Calculations on MnCu4Si2S7 in P1 with WC yield a maximum local spin moment of 4.085 μB.
With PBEsol+U, we obtain for a thin (001)-oriented layer of ZnNi4O5 (about 7 Å thick ({110} on the underlying cubic axes), with Mn for the outermost Ni) a maximum local spin moment of 4.551 μB.
Calculations on chromium sulfide chloride in Pmmn with r²SCAN yield a maximum local spin moment of 3.043 μB.
With PBEsol, we obtain for gadolinium pyrogermanate in P1 a maximum local spin moment of 6.879 μB.
With WC, we obtain for RhRb2Cs2O4 in Cm a maximum local spin moment of 1.415 μB.
Calculations on molybdenum dioxide (110) in Fm-3m (8.7 Å film) with TASK yield a maximum local spin moment of 1.955 μB.
Calculations on ZnEuSbF in P4/nmm with HSE12 yield a maximum local spin moment of 6.875 μB.
With LDA, we obtain for S_I in calcium iodide in R-3m (1 in 24) (remark: doubtful: differences from other cells or methods may come from unequal k-meshes, smearings or other settings) a maximum local spin moment of 0.731 μB.